Simulation summary

crystal & symmetry & case & functional & vacuum work function [eV] \\
\hline
tetragonal Al₆VY & I4mm, no. 107 & (100) surface plane, 4.0 Å film & DFT-PBEsol & 3.88 \\